Relaxed structures from a DFT study of Si3H8 adsorbed on Si-terminated C54-TiSi2(111) precovered with 4.4 CH3CH(CH3)O per nm²

They can include metastable forms and reference structures, such as a clean host or a free molecule. Learned potentials proposed many of the starting structures, and made any amorphous part.

A slab (C18H50O6Si51Ti24), relaxed in rev-vdW-DF2 with the first 30 atoms held:
149
Lattice="11.8869 0 0 -3.2621 11.4608 0 0 0 27.5" pbc="T T F"
Si 0.07 2.651 6
Si 6.014 2.651 6
Si 2.945 6.471 6
Si 8.889 6.471 6
Si -0.123 10.292 6
Si 5.82 10.292 6
Si 3.042 1.896 6.934
Si 8.986 1.896 6.934
Si -0.026 5.716 6.934
Si 5.917 5.716 6.934
Si 2.849 9.536 6.934
Si 8.792 9.536 6.934
Ti 5.072 0.384 7.256
Ti 11.016 0.384 7.256
Ti 2.004 4.204 7.256
Ti 7.947 4.204 7.256
Ti -1.065 8.024 7.256
Ti 4.879 8.024 7.256
Ti -0.968 3.448 8.19
Ti 4.975 3.448 8.19
Ti 1.907 7.269 8.19
Ti 7.85 7.269 8.19
Ti -1.162 11.089 8.19
Ti 4.782 11.089 8.19
Si 1.062 1.936 8.512
Si 7.005 1.936 8.512
Si 3.937 5.757 8.512
Si 9.88 5.757 8.512
Si 0.868 9.577 8.512
Si 6.812 9.577 8.512
Si 3.986 1.191 9.438
Si 9.929 1.19 9.439
Si 0.913 5.02 9.448
Si 6.856 5.019 9.448
Si -2.125 8.853 9.442
Si 3.819 8.853 9.442
Si 2.92 3.447 9.717
Si 8.863 3.446 9.717
Si -0.147 7.276 9.692
Si 5.796 7.277 9.694
Si 2.72 11.088 9.734
Si 8.664 11.088 9.735
Si 2.806 6.477 10.53
Si 8.748 6.476 10.527
Si -0.053 2.726 10.556
Si 5.89 2.725 10.557
Si -0.198 10.345 10.7
Si 5.746 10.344 10.702
Ti 1.969 1.195 11.06
Ti 7.912 1.195 11.061
Ti -1.112 5 11.08
Ti 4.832 5 11.081
Ti 1.812 8.778 11.078
Ti 7.757 8.777 11.078
Ti 1.919 4.22 11.938
Ti 7.862 4.219 11.937
Ti -1.147 8.059 11.864
Ti 4.796 8.059 11.868
Ti 4.946 0.329 11.988
Ti 10.888 0.327 11.988
Si 3.968 2.721 12.175
Si 9.911 2.719 12.173
Si 0.788 6.505 12.179
Si 6.73 6.505 12.182
Si -2.183 10.33 12.176
Si 3.759 10.331 12.175
Si 0.391 2.284 12.872
Si 6.334 2.287 12.875
Si 3.133 6.465 12.882
Si 9.075 6.468 12.876
Si 0.03 9.448 13.567
Si 5.957 9.448 13.579
O 0.778 10.984 13.796
O 6.718 10.978 13.799
O 1.176 3.457 13.88
O 7.125 3.455 13.886
H 4.416 1.3 14.683
H 10.407 1.28 14.687
H 0.478 5.216 14.688
H 6.389 5.21 14.67
H 2.003 0.869 14.939
C 4.09 0.315 15.048
H 7.987 0.915 14.97
H -0.606 7.024 14.987
H 5.329 7.029 15.046
C 10.06 0.304 15.054
H 10.649 3.481 15.125
C 0.793 4.224 15.061
C 6.736 4.234 15.057
H 4.73 3.425 15.171
O 0.075 8.976 15.169
O 5.996 8.989 15.183
H 8.765 4.937 15.325
H 3.333 8.477 15.336
H 9.296 8.47 15.314
H 2.832 4.883 15.365
H -3.115 10.981 15.415
H 2.822 11.059 15.433
C 2.72 0.471 15.673
C 8.701 0.495 15.695
C -0.361 3.561 15.784
C 5.612 3.557 15.814
C -0.561 7.825 15.751
C 5.365 7.85 15.789
C 2.039 4.355 15.918
C 7.985 4.414 15.899
C 1.884 11.216 15.982
C 7.85 11.18 15.978
H -0.075 2.557 16.133
H -0.915 10.982 16.076
H 5.044 11.015 16.098
H 5.936 2.576 16.195
H 2.411 3.357 16.193
H 8.373 3.432 16.208
C -1.98 8.165 16.177
C 3.944 8.192 16.205
H 7.506 10.246 16.436
H 1.564 10.262 16.419
H 2.796 1.192 16.504
H 8.805 1.21 16.528
H 1.313 7.146 16.589
H 9.438 7.28 16.634
H -0.645 4.161 16.663
H 5.318 4.18 16.673
H 7.247 7.225 16.658
H 3.479 7.314 16.68
H 11.343 0.444 16.775
H 5.335 0.474 16.796
H 1.819 4.913 16.839
H 7.758 5 16.801
C 0.296 7.381 16.925
H -1.98 8.976 16.923
H 3.941 9.018 16.934
C 6.22 7.442 16.979
H -0.137 6.489 17.403
H 5.801 6.549 17.468
H 0.355 8.182 17.679
H 6.254 8.257 17.72
H 0.759 2.003 18.268
H 4.423 2.342 18.457
H -0.31 10.463 18.692
H 3.329 4.348 19.27
H -2.592 10.073 19.426
Si 1.506 1.707 19.529
Si 3.532 2.889 19.524
Si -1.35 10.863 19.686
H 0.658 2.157 20.677
H 4.221 2.723 20.839
H -0.848 10.534 21.054

A slab (C18H50O6Si51Ti24), relaxed in rev-vdW-DF2 with the first 30 atoms held:
149
Lattice="11.8869 0 0 -3.2621 11.4608 0 0 0 27.5" pbc="T T F"
Si 0.07 2.651 6
Si 6.014 2.651 6
Si 2.945 6.471 6
Si 8.889 6.471 6
Si -0.123 10.292 6
Si 5.82 10.292 6
Si 3.042 1.896 6.934
Si 8.986 1.896 6.934
Si -0.026 5.716 6.934
Si 5.917 5.716 6.934
Si 2.849 9.536 6.934
Si 8.792 9.536 6.934
Ti 5.072 0.384 7.256
Ti 11.016 0.384 7.256
Ti 2.004 4.204 7.256
Ti 7.947 4.204 7.256
Ti -1.065 8.024 7.256
Ti 4.879 8.024 7.256
Ti -0.968 3.448 8.19
Ti 4.975 3.448 8.19
Ti 1.907 7.269 8.19
Ti 7.85 7.269 8.19
Ti -1.162 11.089 8.19
Ti 4.782 11.089 8.19
Si 1.062 1.936 8.512
Si 7.005 1.936 8.512
Si 3.937 5.757 8.512
Si 9.88 5.757 8.512
Si 0.868 9.577 8.512
Si 6.812 9.577 8.512
Si 3.982 1.17 9.449
Si 9.907 1.201 9.435
Si 6.864 5.049 9.446
Si 0.928 5.058 9.447
Si 3.818 8.849 9.423
Si -2.138 8.852 9.47
Si 2.925 3.447 9.677
Si 8.845 3.466 9.725
Si -0.152 7.301 9.732
Si 5.815 7.288 9.725
Si 2.708 11.09 9.74
Si 8.657 11.094 9.725
Si 5.873 2.713 10.446
Si -0.055 2.735 10.451
Si 2.887 6.525 10.568
Si 8.774 6.527 10.585
Si 5.707 10.354 10.609
Si -0.223 10.314 10.807
Ti 1.941 1.196 11.019
Ti 1.875 8.803 11.021
Ti 7.883 1.166 11.081
Ti 4.889 4.983 11.149
Ti -1.056 5.034 11.202
Ti 7.77 8.837 11.18
Ti 1.938 4.299 11.819
Ti 4.749 8.029 11.892
Ti 4.867 0.333 12
Ti 10.924 0.437 11.971
Ti 7.812 4.223 11.969
Ti -1.113 8.007 12.035
Si 3.76 2.678 12.153
Si 9.744 2.677 12.223
Si 0.996 6.581 12.166
Si 6.816 6.58 12.222
Si -2.202 10.423 12.322
Si 3.766 10.358 12.261
Si 6.05 2.528 12.727
Si 0.393 2.64 12.726
Si 3.31 6.212 13.117
Si 9.108 6.313 13.128
Si 6.065 10.156 13.177
H 11.434 0.246 13.778
H 7.532 4.235 13.829
O -0.622 8.518 14.126
O 0.473 11.08 14.2
Si 8.564 3.072 14.296
H 1.972 8.632 14.316
Si -0.977 10.168 14.281
Si 10.605 1.559 14.362
H 0.249 6.732 14.571
H 6.13 0.826 14.745
H 7.683 1.957 14.758
O 3.627 6.114 14.763
O 9.248 6.161 14.802
O 6.341 9.99 14.843
H 4.214 2.328 14.918
H -0.542 4.694 14.918
H 6.815 7.56 14.967
H 4.003 8.742 15.006
H 3.12 4.146 15.141
H 5.596 4.373 15.145
C 0.169 7.707 15.08
H 2.59 1.688 15.23
C 1.514 8.338 15.271
H 7.486 5.319 15.446
H 2.79 10.65 15.418
C 4.184 0.245 15.462
C 5.684 0.208 15.536
H 10.017 0.852 15.549
Si -0.192 3.367 15.495
H 9.014 3.734 15.549
C 3.635 1.649 15.556
H 1.288 3.303 15.646
H 4.779 11.068 15.632
C 3.591 4.996 15.665
C 8.194 6.094 15.782
C 7.468 7.418 15.837
H 2.18 7.624 15.761
H 8.185 8.251 15.844
O -1.45 10.309 15.842
H 1.418 9.217 15.919
C 5.362 10.172 15.894
C 5.024 4.658 16.042
C 4.453 8.965 15.981
H 8.419 10.509 16.202
H -1.6 7.491 16.274
H 5.004 8.071 16.293
H 0.507 11.101 16.28
H 0.925 1.297 16.35
C -0.523 7.518 16.415
H 6.02 0.604 16.509
H 5.495 5.543 16.492
H 3.691 2.013 16.594
H 1.729 5.584 16.626
H 6.858 7.479 16.749
H 3.654 9.142 16.714
C -2.518 10.641 16.745
H 5.072 3.833 16.768
H -0.217 6.555 16.85
H -0.755 3.298 16.895
C 2.767 5.348 16.895
H 9.497 4.909 17.091
H -0.26 8.319 17.116
C 0.888 0.618 17.207
C 8.72 5.679 17.158
C 6.019 10.425 17.244
H 6.64 11.329 17.242
H 3.204 6.215 17.417
H 2.748 4.497 17.594
H 6.628 9.566 17.557
H 7.88 5.267 17.741
H 9.127 6.528 17.723
H 9.228 8.68 17.722
H 1.816 0.748 17.787
H 0.039 0.908 17.842
C -2.467 9.729 17.966
H 5.224 10.566 17.994
H -1.48 9.804 18.447
H 8.663 10.057 18.693

A slab (C18H50O6Si51Ti24), relaxed in rev-vdW-DF2 with the first 30 atoms held:
149
Lattice="11.8869 0 0 -3.2621 11.4608 0 0 0 27.5" pbc="T T F"
Si 0.07 2.651 6
Si 6.014 2.651 6
Si 2.945 6.471 6
Si 8.889 6.471 6
Si -0.123 10.292 6
Si 5.82 10.292 6
Si 3.042 1.896 6.934
Si 8.986 1.896 6.934
Si -0.026 5.716 6.934
Si 5.917 5.716 6.934
Si 2.849 9.536 6.934
Si 8.792 9.536 6.934
Ti 5.072 0.384 7.256
Ti 11.016 0.384 7.256
Ti 2.004 4.204 7.256
Ti 7.947 4.204 7.256
Ti -1.065 8.024 7.256
Ti 4.879 8.024 7.256
Ti -0.968 3.448 8.19
Ti 4.975 3.448 8.19
Ti 1.907 7.269 8.19
Ti 7.85 7.269 8.19
Ti -1.162 11.089 8.19
Ti 4.782 11.089 8.19
Si 1.062 1.936 8.512
Si 7.005 1.936 8.512
Si 3.937 5.757 8.512
Si 9.88 5.757 8.512
Si 0.868 9.577 8.512
Si 6.812 9.577 8.512
Si 3.992 1.2 9.448
Si 9.922 1.182 9.448
Si 0.916 5.025 9.446
Si -2.119 8.859 9.447
Si 3.827 8.853 9.447
Si 6.853 5.016 9.453
Si 8.873 3.439 9.705
Si 2.92 3.453 9.716
Si -0.148 7.275 9.696
Si 5.8 7.273 9.706
Si 2.732 11.085 9.743
Si 8.658 11.087 9.736
Si 5.872 2.7 10.54
Si 2.823 6.47 10.536
Si 8.749 6.495 10.521
Si -0.067 2.722 10.554
Si -0.189 10.356 10.695
Si 5.729 10.36 10.706
Ti 1.953 1.198 11.06
Ti 7.899 1.22 11.114
Ti -1.102 5.005 11.076
Ti 4.863 4.979 11.13
Ti 1.82 8.773 11.077
Ti 7.754 8.789 11.079
Ti 1.906 4.219 11.941
Ti 7.845 4.231 11.862
Ti -1.147 8.068 11.868
Ti 4.795 8.075 11.876
Ti 10.88 0.331 11.995
Ti 4.964 0.369 11.97
Si 3.958 2.699 12.182
Si 9.877 2.745 12.21
Si 0.786 6.512 12.183
Si 6.72 6.511 12.222
Si -2.178 10.338 12.176
Si 3.771 10.366 12.213
Si 0.353 2.312 12.876
Si 9.061 6.441 12.871
Si 3.122 6.476 12.889
Si 6.269 2.512 13.031
Si 0.08 9.455 13.542
Si 6.038 9.437 13.56
O 0.809 10.996 13.761
O 6.739 10.993 13.802
O 1.192 3.46 13.869
H 4.551 1.268 14.708
H 10.393 1.283 14.739
O 6.404 2.543 14.72
H 0.646 5.254 14.711
H 8.476 4.25 14.906
C 4.214 0.279 15.043
H 6.007 4.556 15.047
H 5.582 6.928 14.988
H -0.476 7.002 14.99
C 10.129 0.272 15.086
H 2.144 0.9 15.058
H 10.684 3.655 15.138
C 0.882 4.236 15.069
O 6.182 8.912 15.134
O 0.186 8.964 15.13
H 8.03 0.805 15.21
H 2.991 4.646 15.32
H 2.915 10.887 15.262
H -2.988 11.028 15.257
H 3.546 8.333 15.356
H 9.428 8.423 15.415
C 6.485 3.702 15.57
C 2.88 0.445 15.739
C 5.605 7.742 15.74
C -0.401 7.809 15.747
C 8.815 0.354 15.833
C -0.319 3.66 15.793
C 7.944 4.034 15.847
C 2.146 4.254 15.907
C 2.047 11.125 15.894
C 8.015 11.163 15.897
H -0.114 2.633 16.134
H -0.772 10.954 16.12
H 2.391 3.233 16.236
C 4.184 8.032 16.2
C -1.799 8.132 16.246
H 5.229 10.831 16.193
H 8.438 3.183 16.338
H 7.747 10.197 16.34
H 1.711 10.211 16.398
H 8.03 4.915 16.5
H 7.514 7.119 16.541
H 1.527 7.161 16.49
H 5.636 0.4 16.643
H 3.022 1.127 16.593
H 4.681 3.11 16.622
H 11.54 0.404 16.705
H 8.96 1.006 16.71
H -0.551 4.273 16.678
H 3.753 7.125 16.652
H 9.658 7.244 16.734
C 5.719 3.393 16.849
H 2.011 4.887 16.796
C 0.524 7.384 16.877
C 6.504 7.351 16.9
H 4.175 8.832 16.958
H -1.77 8.95 16.985
H 6.199 2.562 17.389
H 0.13 6.492 17.387
H 6.1 6.47 17.42
H 5.7 4.268 17.516
H 0.611 8.193 17.62
H 6.571 8.178 17.624
H 0.967 1.852 18.145
H 4.474 0.787 18.927
H 3.492 4.383 19.063
H -0.407 10.451 19.157
Si 1.552 1.898 19.521
Si 3.28 0.32 19.692
H 1.261 5.082 19.705
Si 2.332 4.068 19.95
H 0.46 1.558 20.487
H 3.671 0.159 21.125
H 2.779 4.181 21.371

A slab (C18H50O6Si51Ti24), relaxed in rev-vdW-DF2 with the first 30 atoms held:
149
Lattice="11.8869 0 0 -3.2621 11.4608 0 0 0 27.5" pbc="T T F"
Si 0.07 2.651 6
Si 6.014 2.651 6
Si 2.945 6.471 6
Si 8.889 6.471 6
Si -0.123 10.292 6
Si 5.82 10.292 6
Si 3.042 1.896 6.934
Si 8.986 1.896 6.934
Si -0.026 5.716 6.934
Si 5.917 5.716 6.934
Si 2.849 9.536 6.934
Si 8.792 9.536 6.934
Ti 5.072 0.384 7.256
Ti 11.016 0.384 7.256
Ti 2.004 4.204 7.256
Ti 7.947 4.204 7.256
Ti -1.065 8.024 7.256
Ti 4.879 8.024 7.256
Ti -0.968 3.448 8.19
Ti 4.975 3.448 8.19
Ti 1.907 7.269 8.19
Ti 7.85 7.269 8.19
Ti -1.162 11.089 8.19
Ti 4.782 11.089 8.19
Si 1.062 1.936 8.512
Si 7.005 1.936 8.512
Si 3.937 5.757 8.512
Si 9.88 5.757 8.512
Si 0.868 9.577 8.512
Si 6.812 9.577 8.512
Si 3.987 1.173 9.441
Si 9.917 1.186 9.426
Si 0.928 5.063 9.444
Si 6.853 5.054 9.442
Si 3.817 8.85 9.424
Si -2.13 8.843 9.472
Si 2.921 3.451 9.684
Si 8.819 3.452 9.681
Si -0.142 7.309 9.74
Si 5.808 7.289 9.719
Si 2.718 11.085 9.723
Si 8.659 11.077 9.724
Si -0.012 2.749 10.528
Si 5.862 2.701 10.453
Si 2.881 6.525 10.571
Si 8.78 6.509 10.579
Si 5.711 10.335 10.614
Si -0.211 10.309 10.806
Ti 1.957 1.174 11.023
Ti 1.879 8.804 11.035
Ti 7.879 1.156 11.068
Ti 4.878 4.982 11.139
Ti 7.771 8.802 11.142
Ti -1.043 5.042 11.197
Ti 1.919 4.283 11.841
Ti 4.893 0.375 11.921
Ti 10.919 0.435 11.93
Ti 4.754 8.056 11.887
Si 9.782 2.715 12.014
Ti 7.826 4.212 11.967
Ti -1.113 8.012 12.044
Si 3.767 2.684 12.152
Si 0.994 6.578 12.186
Si 6.787 6.562 12.189
Si 3.702 10.358 12.274
Si -2.217 10.438 12.386
Si 6.058 2.525 12.739
Si 0.511 2.544 12.859
Si 3.312 6.244 13.117
Si 9.044 6.376 13.134
Si 5.941 10.371 13.204
H 8.351 11.009 13.332
H 7.425 3.98 13.745
Si 8.64 2.885 14.222
O -0.565 8.518 14.18
Si 10.735 1.589 14.314
H 2.053 8.864 14.436
Si -1.077 10.112 14.42
H 7.738 1.713 14.491
O 0.312 11.072 14.501
H 0.489 6.819 14.592
H 3.511 2.343 14.792
O 3.665 6.168 14.762
O 9.051 6.341 14.814
H 5.385 4.149 14.943
H -0.815 4.803 14.936
H 6.414 7.367 14.854
O 6.056 10.239 14.889
H 5.742 1.09 15.123
C 0.299 7.768 15.125
H 1.991 1.522 15.187
H 2.878 4.3 15.154
H 4.098 10.788 15.215
H 7.387 5.216 15.261
H 10.991 0.631 15.424
C 1.593 8.503 15.367
C 3.014 1.711 15.54
Si -0.376 3.514 15.536
H 8.769 3.597 15.531
C 3.535 5.038 15.647
C 3.765 0.415 15.708
C 7.943 6.063 15.692
H 1.083 3.594 15.822
C 7.024 7.263 15.763
H 2.297 7.818 15.848
C 4.967 10.462 15.813
C 4.908 4.438 15.893
H 7.597 8.191 15.883
H 4.435 8.35 15.868
O -1.718 10.165 15.921
C 5.235 0.626 15.983
H 1.424 9.355 16.039
H -1.445 7.146 16.22
H 2.464 11.138 16.214
H 8.163 10.452 16.282
H 8.799 1.057 16.351
H 5.541 5.178 16.396
C -0.42 7.461 16.425
H 2.955 2.261 16.491
H 4.843 3.552 16.538
H 0.074 11.31 16.549
H 6.341 7.161 16.615
C 4.612 9.185 16.557
C 8.599 0.086 16.821
H 0.73 1.169 16.798
H 1.885 5.853 16.809
C -2.777 10.455 16.849
H 5.354 1.293 16.851
H 10.852 3.344 16.882
H 0.094 6.632 16.935
H 9.25 4.906 17.007
C 2.904 5.479 16.959
C 8.448 5.649 17.073
H -0.416 8.33 17.093
H 5.423 8.917 17.25
H 3.703 9.346 17.156
H 3.509 6.271 17.427
H 6.231 11.243 17.388
H 7.775 0.221 17.538
C 0.696 0.347 17.518
H 8.977 8.381 17.477
H 7.615 5.201 17.638
H 2.85 4.628 17.656
H 8.819 6.503 17.654
C 9.059 9.375 17.919
H 1.633 0.345 18.098
H -0.133 0.544 18.213
H -1.926 9.407 18.55
H 8.182 9.542 18.564

A slab (C18H50O6Si51Ti24), relaxed in rev-vdW-DF2 with the first 30 atoms held:
149
Lattice="11.8869 0 0 -3.2621 11.4608 0 0 0 27.5" pbc="T T F"
Si 0.07 2.651 6
Si 6.014 2.651 6
Si 2.945 6.471 6
Si 8.889 6.471 6
Si -0.123 10.292 6
Si 5.82 10.292 6
Si 3.042 1.896 6.934
Si 8.986 1.896 6.934
Si -0.026 5.716 6.934
Si 5.917 5.716 6.934
Si 2.848 9.536 6.934
Si 8.792 9.536 6.934
Ti 5.072 0.384 7.256
Ti 11.016 0.384 7.256
Ti 2.004 4.204 7.256
Ti 7.947 4.204 7.256
Ti -1.065 8.024 7.256
Ti 4.878 8.024 7.256
Ti -0.968 3.448 8.19
Ti 4.975 3.448 8.19
Ti 1.907 7.269 8.19
Ti 7.85 7.269 8.19
Ti -1.162 11.089 8.19
Ti 4.782 11.089 8.19
Si 1.062 1.936 8.512
Si 7.005 1.936 8.512
Si 3.937 5.757 8.512
Si 9.88 5.757 8.512
Si 0.868 9.577 8.512
Si 6.812 9.577 8.512
Si 3.992 1.2 9.448
Si 9.921 1.181 9.448
Si 0.916 5.025 9.446
Si -2.119 8.859 9.447
Si 3.826 8.853 9.446
Si 6.853 5.016 9.453
Si 8.873 3.44 9.705
Si 2.92 3.453 9.716
Si -0.148 7.275 9.696
Si 5.8 7.273 9.706
Si 2.732 11.085 9.743
Si 8.658 11.087 9.736
Si 5.872 2.701 10.541
Si 2.823 6.47 10.535
Si 8.748 6.495 10.521
Si -0.067 2.721 10.553
Si -0.189 10.356 10.695
Si 5.729 10.36 10.706
Ti 1.952 1.198 11.06
Ti 7.899 1.219 11.113
Ti -1.102 5.004 11.076
Ti 4.862 4.98 11.129
Ti 1.82 8.774 11.077
Ti 7.754 8.789 11.079
Ti 1.906 4.218 11.941
Ti 7.845 4.232 11.862
Ti -1.148 8.067 11.867
Ti 4.793 8.075 11.874
Ti 10.88 0.331 11.996
Ti 4.965 0.369 11.97
Si 3.959 2.7 12.182
Si 9.877 2.745 12.211
Si 0.785 6.511 12.183
Si 6.719 6.511 12.222
Si -2.178 10.337 12.177
Si 3.771 10.366 12.213
Si 0.351 2.315 12.876
Si 9.061 6.44 12.871
Si 3.121 6.477 12.889
Si 6.27 2.513 13.034
Si 0.084 9.457 13.538
Si 6.042 9.437 13.556
O 0.809 11 13.76
O 6.737 10.994 13.8
O 1.195 3.456 13.871
H 4.546 1.27 14.71
H 10.391 1.282 14.742
O 6.404 2.54 14.723
H 0.652 5.246 14.725
H 8.484 4.237 14.9
C 4.211 0.28 15.043
H 5.578 6.927 14.979
H -0.48 7.005 14.978
C 10.126 0.27 15.086
H 2.14 0.898 15.059
C 0.894 4.227 15.076
H 6.015 4.554 15.055
O 6.186 8.909 15.128
O 0.193 8.962 15.124
H 8.028 0.803 15.211
H 10.698 3.641 15.165
H 3.006 4.637 15.31
H 2.913 10.892 15.264
H -2.991 11.025 15.257
H 3.549 8.34 15.358
H 9.435 8.433 15.42
C 6.494 3.697 15.574
C 2.876 0.441 15.738
C 5.607 7.74 15.733
C -0.396 7.807 15.739
C 8.812 0.349 15.832
C -0.298 3.644 15.809
C 7.955 4.025 15.843
C 2.165 4.244 15.904
C 2.044 11.128 15.895
C 8.012 11.159 15.896
H -0.087 2.616 16.142
H -0.774 10.947 16.115
H 2.413 3.223 16.229
C 4.189 8.035 16.199
C -1.79 8.137 16.247
H 5.226 10.825 16.187
H 8.448 3.173 16.335
H 7.743 10.192 16.337
H 1.709 10.214 16.398
H 8.047 4.907 16.495
H 1.53 7.14 16.466
H 7.517 7.108 16.526
H 5.631 0.403 16.644
H 3.015 1.118 16.596
H 4.694 3.11 16.635
H 11.537 0.398 16.706
H 8.956 0.997 16.713
H -0.522 4.252 16.7
H 3.756 7.129 16.651
H 9.665 7.25 16.734
H 2.038 4.876 16.794
C 5.733 3.389 16.857
C 6.509 7.342 16.889
C 0.533 7.372 16.86
H 4.186 8.833 16.959
H -1.752 8.952 16.988
H 6.214 2.555 17.393
H 0.134 6.481 17.37
H 6.104 6.461 17.407
H 5.721 4.263 17.525
H 0.632 8.177 17.605
H 6.581 8.167 17.615
H 0.987 1.781 18.145
H 4.521 0.811 18.928
H 3.477 4.367 19.096
H -0.312 10.435 19.165
Si 1.57 1.847 19.52
H 1.208 5.026 19.637
Si 3.34 0.316 19.696
Si 2.29 4.04 19.942
H 0.487 1.481 20.487
H 3.735 0.171 21.129
H 2.676 4.184 21.377

A slab (C18H50O6Si51Ti24), relaxed in rev-vdW-DF2 with the first 30 atoms held:
149
Lattice="11.8869 0 0 -3.2621 11.4608 0 0 0 27.5" pbc="T T F"
Si 0.07 2.651 6
Si 6.014 2.651 6
Si 2.945 6.471 6
Si 8.889 6.471 6
Si -0.123 10.292 6
Si 5.82 10.292 6
Si 3.042 1.896 6.934
Si 8.986 1.896 6.934
Si -0.026 5.716 6.934
Si 5.917 5.716 6.934
Si 2.849 9.536 6.934
Si 8.792 9.536 6.934
Ti 5.072 0.384 7.256
Ti 11.016 0.384 7.256
Ti 2.004 4.204 7.256
Ti 7.947 4.204 7.256
Ti -1.065 8.024 7.256
Ti 4.879 8.024 7.256
Ti -0.968 3.448 8.19
Ti 4.975 3.448 8.19
Ti 1.907 7.269 8.19
Ti 7.85 7.269 8.19
Ti -1.162 11.089 8.19
Ti 4.782 11.089 8.19
Si 1.062 1.936 8.512
Si 7.005 1.936 8.512
Si 3.937 5.757 8.512
Si 9.88 5.757 8.512
Si 0.868 9.577 8.512
Si 6.812 9.577 8.512
Si 3.985 1.203 9.448
Si 9.927 1.195 9.442
Si 0.921 5.027 9.444
Si 6.867 5.026 9.459
Si 3.824 8.844 9.454
Si -2.11 8.853 9.458
Si 2.927 3.458 9.697
Si 8.872 3.457 9.717
Si -0.137 7.271 9.716
Si 5.798 7.271 9.739
Si 2.718 11.08 9.726
Si 8.664 11.083 9.741
Si -0.073 2.707 10.541
Si 5.884 2.713 10.487
Si 8.77 6.482 10.513
Si 2.828 6.505 10.586
Si 5.736 10.34 10.669
Si -0.222 10.365 10.657
Ti 1.804 8.807 11.048
Ti 1.939 1.214 11.091
Ti 7.904 1.192 11.053
Ti -1.052 5.004 11.12
Ti 4.872 4.995 11.141
Ti 7.768 8.785 11.088
Ti 1.865 4.217 11.849
Ti 7.875 4.217 11.94
Ti 4.758 8.017 11.942
Ti -1.073 8.094 11.918
Ti 4.899 0.346 11.986
Ti 10.848 0.344 12.003
Si 3.851 2.729 12.14
Si 3.731 10.324 12.135
Si 9.914 2.725 12.179
Si 0.917 6.53 12.249
Si -2.206 10.339 12.154
Si 6.736 6.508 12.254
Si 6.192 2.502 12.795
Si 9.104 6.454 12.836
Si 0.324 2.46 13.041
Si 3.186 6.263 13.145
Si 6.344 9.447 13.404
Si 0.477 9.471 13.453
O 0.55 11.211 13.642
O 6.51 11.173 13.677
H 2.949 1.428 14.435
H 8.577 3.997 14.413
H 9.082 1.438 14.502
H -1.035 4.61 14.605
H 3.905 11.332 14.636
O 0.687 2.467 14.692
H 4.572 3.544 14.732
O 2.989 5.724 14.744
C 3.313 0.468 14.84
H -1.944 11.046 14.79
C 9.27 0.416 14.88
O 7.076 9.087 14.858
O 1.21 9.218 14.914
H 6.983 7.019 14.975
H -0.019 6.822 15.109
H 5.248 1.309 15.305
H 6.52 4.866 15.337
H 9.326 7.883 15.267
H 6.945 2.462 15.364
H 1.279 4.331 15.381
C 4.708 11.276 15.384
Si 7.55 3.817 15.501
H 4.914 5.868 15.491
C -1.113 11.205 15.493
H 11.281 0.838 15.562
C 0.547 3.549 15.647
C -0.855 4.116 15.573
H 2.303 7.633 15.584
C 7.2 7.892 15.624
H 10.313 3.294 15.683
C 4.148 3.86 15.695
C 3.964 5.361 15.736
H 4.841 10.227 15.684
C 4.473 0.698 15.787
H 3.18 3.361 15.815
C 1.435 8.219 15.911
H -0.811 10.237 15.914
C 10.337 0.447 15.957
C 0.245 7.294 16.067
C 8.634 7.817 16.118
H 1.652 11.204 16.082
H 1.769 0.374 16.309
H 7.648 0.38 16.272
H -1.032 4.847 16.375
H -0.629 7.847 16.44
H 5.172 8.025 16.378
H 7.239 10.907 16.372
H 4.811 3.521 16.503
H 4.123 1.226 16.686
H 8.823 6.875 16.655
H 9.999 1.115 16.767
H 0.484 6.501 16.79
C 6.196 7.933 16.768
H 8.842 8.656 16.802
C 0.847 3.002 17.039
H 1.839 2.534 17.088
C 3.503 5.799 17.121
H 2.656 9.554 17.135
H 3.456 6.888 17.217
C 1.755 8.929 17.224
H 0.098 2.257 17.34
H 2.513 5.379 17.347
H 6.257 7.018 17.376
H 6.4 8.795 17.422
H 0.913 9.566 17.535
H 0.825 3.821 17.774
Si 8.194 3.869 17.772
H 4.21 5.426 17.877
H 1.927 8.192 18.022
H 9.508 3.211 18.05
H 6.509 1.237 18.294
H 8.251 5.253 18.345
H 5.214 3.215 18.811
Si 6.574 2.601 18.907
H 6.911 2.447 20.355
